| formula | symmetry | case | functional | remark | result |
|---|---|---|---|---|---|
| Ba3Hf2Se7 | I4/mmm | conduction electrons | r²SCAN with spin–orbit coupling | The undoped crystal's own electrons and holes change the coefficient by 10 μV/K or more up to 10¹⁸ per cm³ at 600 K and up to 10¹⁹ at 900 K, and the second set's often at heavier doping and lower temperature too. Those values hang on the gap, and on giving electrons and holes the same relaxation time. r2SCAN usually makes a gap too narrow. HSE06 gives these bands a gap of 0.94 eV | Seebeck coefficient at 600 K and a carrier concentration of 1e+18 cm⁻³ -483 μV/K; Seebeck coefficient at 600 K and a carrier concentration of 1e+19 cm⁻³ -299 μV/K; Seebeck coefficient at 600 K and a carrier concentration of 1e+20 cm⁻³ -119 μV/K |
| PtP2O7 | P21/c | free holes | HSE06 with spin–orbit coupling | - | Seebeck coefficient at 600 K and a carrier concentration of 1e+18 cm⁻³ 712 μV/K; Seebeck coefficient at 600 K and a carrier concentration of 1e+19 cm⁻³ 514 μV/K; Seebeck coefficient at 600 K and a carrier concentration of 1e+20 cm⁻³ 316 μV/K; Seebeck coefficient at 600 K and a carrier concentration of 1e+21 cm⁻³ 121 μV/K |
| Sr3WN4 | Pmn21 | free holes | HSE06 with spin–orbit coupling | - | Seebeck coefficient at 600 K and a carrier concentration of 1e+18 cm⁻³ 740 μV/K; Seebeck coefficient at 600 K and a carrier concentration of 1e+19 cm⁻³ 542 μV/K; Seebeck coefficient at 600 K and a carrier concentration of 1e+20 cm⁻³ 347 μV/K; Seebeck coefficient at 600 K and a carrier concentration of 1e+21 cm⁻³ 179 μV/K |
| pyrochlore Y2Hf2O7 | Fd-3m | conduction electrons | r²SCAN with spin–orbit coupling | - | Seebeck coefficient at 600 K and a carrier concentration of 1e+18 cm⁻³ -538 μV/K; Seebeck coefficient at 600 K and a carrier concentration of 1e+19 cm⁻³ -341 μV/K; Seebeck coefficient at 600 K and a carrier concentration of 1e+20 cm⁻³ -160 μV/K; Seebeck coefficient at 600 K and a carrier concentration of 1e+21 cm⁻³ -45 μV/K |
| RbBe2(BO3)F2 | R32 | electrons | HSE06 with spin–orbit coupling | - | Seebeck coefficient at 600 K and a carrier concentration of 1e+18 cm⁻³ -506 μV/K; Seebeck coefficient at 600 K and a carrier concentration of 1e+19 cm⁻³ -310 μV/K; Seebeck coefficient at 600 K and a carrier concentration of 1e+20 cm⁻³ -133 μV/K |
| SrTaAsO6 | P312 | electrons | HSE06 with spin–orbit coupling | - | Seebeck coefficient at 600 K and a carrier concentration of 1e+18 cm⁻³ -546 μV/K; Seebeck coefficient at 600 K and a carrier concentration of 1e+19 cm⁻³ -349 μV/K; Seebeck coefficient at 600 K and a carrier concentration of 1e+20 cm⁻³ -167 μV/K; Seebeck coefficient at 600 K and a carrier concentration of 1e+21 cm⁻³ -53 μV/K |
| Zr2N2S | P-3m1 | electrons | r²SCAN with spin–orbit coupling | The undoped crystal's own electrons and holes change the coefficient by 10 μV/K or more up to 10¹⁸ per cm³ at 900 K, and the second set's often at heavier doping and lower temperature too. Those values hang on the gap, and on giving electrons and holes the same relaxation time. r2SCAN usually makes a gap too narrow. HSE06 gives these bands a gap of 1.42 eV | Seebeck coefficient at 600 K and a carrier concentration of 1e+18 cm⁻³ -546 μV/K; Seebeck coefficient at 600 K and a carrier concentration of 1e+19 cm⁻³ -349 μV/K; Seebeck coefficient at 600 K and a carrier concentration of 1e+20 cm⁻³ -165 μV/K; Seebeck coefficient at 600 K and a carrier concentration of 1e+21 cm⁻³ -47 μV/K |
| BaLaAuTe2S | Cmcm | free holes | r²SCAN with spin–orbit coupling | The undoped crystal's own electrons and holes change the coefficient by 10 μV/K or more up to 10¹⁸ per cm³ at 900 K, and the second set's often at heavier doping and lower temperature too. Those values hang on the gap, and on giving electrons and holes the same relaxation time. r2SCAN usually makes a gap too narrow | Seebeck coefficient at 600 K and a carrier concentration of 1e+18 cm⁻³ 554 μV/K; Seebeck coefficient at 600 K and a carrier concentration of 1e+19 cm⁻³ 359 μV/K; Seebeck coefficient at 600 K and a carrier concentration of 1e+20 cm⁻³ 192 μV/K; Seebeck coefficient at 600 K and a carrier concentration of 1e+21 cm⁻³ 92 μV/K |
| MgIn2Te2Se2 | C2 | free holes | HSE06 with spin–orbit coupling | - | Seebeck coefficient at 600 K and a carrier concentration of 1e+18 cm⁻³ 573 μV/K; Seebeck coefficient at 600 K and a carrier concentration of 1e+19 cm⁻³ 379 μV/K; Seebeck coefficient at 600 K and a carrier concentration of 1e+20 cm⁻³ 209 μV/K; Seebeck coefficient at 600 K and a carrier concentration of 1e+21 cm⁻³ 97 μV/K |
| KSn2(PO4)3 | R-3 | free holes | HSE06 with spin–orbit coupling | The holes are so heavy that they may hop rather than move in bands, which the calculation assumes | Seebeck coefficient at 600 K and a carrier concentration of 1e+18 cm⁻³ 828 μV/K; Seebeck coefficient at 600 K and a carrier concentration of 1e+19 cm⁻³ 630 μV/K; Seebeck coefficient at 600 K and a carrier concentration of 1e+20 cm⁻³ 432 μV/K; Seebeck coefficient at 600 K and a carrier concentration of 1e+21 cm⁻³ 233 μV/K |
| SrCa2Te3 | P-3m1 | conduction electrons | r²SCAN with spin–orbit coupling | - | Seebeck coefficient at 600 K and a carrier concentration of 1e+18 cm⁻³ -576 μV/K; Seebeck coefficient at 600 K and a carrier concentration of 1e+19 cm⁻³ -378 μV/K; Seebeck coefficient at 600 K and a carrier concentration of 1e+20 cm⁻³ -190 μV/K; Seebeck coefficient at 600 K and a carrier concentration of 1e+21 cm⁻³ -58 μV/K |
| Ca5Ge2N6 | C2/c | conduction electrons | r²SCAN with spin–orbit coupling | - | Seebeck coefficient at 600 K and a carrier concentration of 1e+18 cm⁻³ -440 μV/K; Seebeck coefficient at 600 K and a carrier concentration of 1e+19 cm⁻³ -247 μV/K; Seebeck coefficient at 600 K and a carrier concentration of 1e+20 cm⁻³ -93 μV/K |
| Cs6OCl4 | R-3c | conduction electrons | HSE06 with spin–orbit coupling | - | Seebeck coefficient at 600 K and a carrier concentration of 1e+18 cm⁻³ -469 μV/K; Seebeck coefficient at 600 K and a carrier concentration of 1e+19 cm⁻³ -274 μV/K; Seebeck coefficient at 600 K and a carrier concentration of 1e+20 cm⁻³ -107 μV/K |
| Li2AgGe | R-3m | conduction electrons | HSE06 with spin–orbit coupling | - | Seebeck coefficient at 600 K and a carrier concentration of 1e+18 cm⁻³ 6 μV/K; Seebeck coefficient at 600 K and a carrier concentration of 1e+19 cm⁻³ 6 μV/K; Seebeck coefficient at 600 K and a carrier concentration of 1e+20 cm⁻³ 6 μV/K; Seebeck coefficient at 600 K and a carrier concentration of 1e+21 cm⁻³ 6 μV/K |
| AgHg2BSe4 | I-4 | free holes | r²SCAN with spin–orbit coupling | The undoped crystal's own electrons and holes change the coefficient by 10 μV/K or more up to 10¹⁸ per cm³ at 300 K, up to 10¹⁹ at 600 K and up to 10²⁰ at 900 K, and the second set's often at heavier doping and lower temperature too. Those values, of which some even have their sign reversed, hang on the gap, and on giving electrons and holes the same relaxation time. r2SCAN usually makes a gap too narrow. HSE06 gives these bands a gap of 0.59 eV | Seebeck coefficient at 600 K and a carrier concentration of 1e+18 cm⁻³ -82 μV/K; Seebeck coefficient at 600 K and a carrier concentration of 1e+19 cm⁻³ 145 μV/K; Seebeck coefficient at 600 K and a carrier concentration of 1e+20 cm⁻³ 268 μV/K; Seebeck coefficient at 600 K and a carrier concentration of 1e+21 cm⁻³ 136 μV/K |
| Cu2ZnSnSe3S | P1 | free holes | r²SCAN with spin–orbit coupling | The undoped crystal's own electrons and holes change the coefficient by 10 μV/K or more up to 10¹⁸ per cm³ at 300 K, up to 10¹⁹ at 600 K and up to 10²⁰ at 900 K, and the second set's often at heavier doping and lower temperature too. Those values, of which some even have their sign reversed, hang on the gap, and on giving electrons and holes the same relaxation time. r2SCAN usually makes a gap too narrow. HSE06 gives these bands a gap of 0.86 eV | Seebeck coefficient at 600 K and a carrier concentration of 1e+18 cm⁻³ -87 μV/K; Seebeck coefficient at 600 K and a carrier concentration of 1e+19 cm⁻³ 250 μV/K; Seebeck coefficient at 600 K and a carrier concentration of 1e+20 cm⁻³ 276 μV/K; Seebeck coefficient at 600 K and a carrier concentration of 1e+21 cm⁻³ 122 μV/K |
| HgZnS2 | P-4m2 | holes | HSE06 with spin–orbit coupling | - | Seebeck coefficient at 600 K and a carrier concentration of 1e+18 cm⁻³ 621 μV/K; Seebeck coefficient at 600 K and a carrier concentration of 1e+19 cm⁻³ 424 μV/K; Seebeck coefficient at 600 K and a carrier concentration of 1e+20 cm⁻³ 234 μV/K; Seebeck coefficient at 600 K and a carrier concentration of 1e+21 cm⁻³ 99 μV/K |
| Tl3NbS4 | I-43m | holes | r²SCAN with spin–orbit coupling | - | Seebeck coefficient at 600 K and a carrier concentration of 1e+18 cm⁻³ 730 μV/K; Seebeck coefficient at 600 K and a carrier concentration of 1e+19 cm⁻³ 532 μV/K; Seebeck coefficient at 600 K and a carrier concentration of 1e+20 cm⁻³ 335 μV/K; Seebeck coefficient at 600 K and a carrier concentration of 1e+21 cm⁻³ 144 μV/K |
| LaInO3 | Imma | free holes | HSE06 with spin–orbit coupling | - | Seebeck coefficient at 600 K and a carrier concentration of 1e+18 cm⁻³ 702 μV/K; Seebeck coefficient at 600 K and a carrier concentration of 1e+19 cm⁻³ 504 μV/K; Seebeck coefficient at 600 K and a carrier concentration of 1e+20 cm⁻³ 309 μV/K; Seebeck coefficient at 600 K and a carrier concentration of 1e+21 cm⁻³ 149 μV/K |
| half-Heusler LiZnAs | F-43m | conduction electrons | r²SCAN with spin–orbit coupling | - | Seebeck coefficient at 600 K and a carrier concentration of 1e+18 cm⁻³ -339 μV/K; Seebeck coefficient at 600 K and a carrier concentration of 1e+19 cm⁻³ -197 μV/K; Seebeck coefficient at 600 K and a carrier concentration of 1e+20 cm⁻³ -132 μV/K |
| LaGaOS2 | Pbcm | conduction electrons | r²SCAN with spin–orbit coupling | - | Seebeck coefficient at 600 K and a carrier concentration of 1e+18 cm⁻³ -575 μV/K; Seebeck coefficient at 600 K and a carrier concentration of 1e+19 cm⁻³ -378 μV/K; Seebeck coefficient at 600 K and a carrier concentration of 1e+20 cm⁻³ -191 μV/K; Seebeck coefficient at 600 K and a carrier concentration of 1e+21 cm⁻³ -55 μV/K |
| Pb4Zr3TiO12 | Pm | free holes | HSE06 with spin–orbit coupling | - | Seebeck coefficient at 600 K and a carrier concentration of 1e+18 cm⁻³ 626 μV/K; Seebeck coefficient at 600 K and a carrier concentration of 1e+19 cm⁻³ 428 μV/K; Seebeck coefficient at 600 K and a carrier concentration of 1e+20 cm⁻³ 236 μV/K; Seebeck coefficient at 600 K and a carrier concentration of 1e+21 cm⁻³ 92 μV/K |
| Ba2SrSnS4 | Imma | free holes | HSE06 with spin–orbit coupling | - | Seebeck coefficient at 600 K and a carrier concentration of 1e+18 cm⁻³ 718 μV/K; Seebeck coefficient at 600 K and a carrier concentration of 1e+19 cm⁻³ 520 μV/K; Seebeck coefficient at 600 K and a carrier concentration of 1e+20 cm⁻³ 324 μV/K; Seebeck coefficient at 600 K and a carrier concentration of 1e+21 cm⁻³ 140 μV/K |
| BaSiF6 | R-3m | electrons | r²SCAN with spin–orbit coupling | - | Seebeck coefficient at 600 K and a carrier concentration of 1e+18 cm⁻³ -495 μV/K; Seebeck coefficient at 600 K and a carrier concentration of 1e+19 cm⁻³ -299 μV/K; Seebeck coefficient at 600 K and a carrier concentration of 1e+20 cm⁻³ -124 μV/K |
| heterogenite (CoO2H) | R-3m | free holes | r²SCAN+U with spin–orbit coupling | - | Seebeck coefficient at 600 K and a carrier concentration of 1e+18 cm⁻³ 814 μV/K; Seebeck coefficient at 600 K and a carrier concentration of 1e+19 cm⁻³ 616 μV/K; Seebeck coefficient at 600 K and a carrier concentration of 1e+20 cm⁻³ 418 μV/K; Seebeck coefficient at 600 K and a carrier concentration of 1e+21 cm⁻³ 221 μV/K |
| Mg2ZnO3 | Cmc21 | electrons | HSE06 with spin–orbit coupling | - | Seebeck coefficient at 600 K and a carrier concentration of 1e+18 cm⁻³ -446 μV/K; Seebeck coefficient at 600 K and a carrier concentration of 1e+19 cm⁻³ -253 μV/K; Seebeck coefficient at 600 K and a carrier concentration of 1e+20 cm⁻³ -93 μV/K |
| TlAs2O6 | P-31m | free holes | HSE06 with spin–orbit coupling | - | Seebeck coefficient at 600 K and a carrier concentration of 1e+18 cm⁻³ 755 μV/K; Seebeck coefficient at 600 K and a carrier concentration of 1e+19 cm⁻³ 557 μV/K; Seebeck coefficient at 600 K and a carrier concentration of 1e+20 cm⁻³ 359 μV/K; Seebeck coefficient at 600 K and a carrier concentration of 1e+21 cm⁻³ 164 μV/K |
| LaS2 | Pnma | electrons | HSE06 with spin–orbit coupling | - | Seebeck coefficient at 600 K and a carrier concentration of 1e+18 cm⁻³ -464 μV/K; Seebeck coefficient at 600 K and a carrier concentration of 1e+19 cm⁻³ -270 μV/K; Seebeck coefficient at 600 K and a carrier concentration of 1e+20 cm⁻³ -101 μV/K |
| ZnScGaO4 | R3m | free holes | HSE06 with spin–orbit coupling | - | Seebeck coefficient at 600 K and a carrier concentration of 1e+18 cm⁻³ 769 μV/K; Seebeck coefficient at 600 K and a carrier concentration of 1e+19 cm⁻³ 571 μV/K; Seebeck coefficient at 600 K and a carrier concentration of 1e+20 cm⁻³ 373 μV/K; Seebeck coefficient at 600 K and a carrier concentration of 1e+21 cm⁻³ 184 μV/K |
| SnSiO3 | R-3 | free holes | HSE06 with spin–orbit coupling | - | Seebeck coefficient at 600 K and a carrier concentration of 1e+18 cm⁻³ 475 μV/K; Seebeck coefficient at 600 K and a carrier concentration of 1e+19 cm⁻³ 280 μV/K; Seebeck coefficient at 600 K and a carrier concentration of 1e+20 cm⁻³ 112 μV/K |
| zinc-blende InAs | F-43m | holes | HSE06 with spin–orbit coupling | - | Seebeck coefficient at 600 K and a carrier concentration of 1e+18 cm⁻³ 299 μV/K; Seebeck coefficient at 600 K and a carrier concentration of 1e+19 cm⁻³ 345 μV/K; Seebeck coefficient at 600 K and a carrier concentration of 1e+20 cm⁻³ 174 μV/K; Seebeck coefficient at 600 K and a carrier concentration of 1e+21 cm⁻³ 73 μV/K |
| SrNb8O14 | Pbam | free holes | HSE06 with spin–orbit coupling | - | Seebeck coefficient at 600 K and a carrier concentration of 1e+18 cm⁻³ 744 μV/K; Seebeck coefficient at 600 K and a carrier concentration of 1e+19 cm⁻³ 592 μV/K; Seebeck coefficient at 600 K and a carrier concentration of 1e+20 cm⁻³ 394 μV/K; Seebeck coefficient at 600 K and a carrier concentration of 1e+21 cm⁻³ 193 μV/K |